compound; space group; case; method; remark; result
RbK3Cl8; P1, No. 1; -; DFT-r2SCAN; doubtful: it includes the strain energy of another functional's geometry; ΔE_mix vs. C2/m KCl2 and C2/m RbCl2 3.303 meV/atom
ScRuNiZn; F-43m, No. 216; La on the Sc site, substituted fraction x = 1/8; PET-MAD-S 1.6 (machine-learned potential); -; substitutional energy 1.56 eV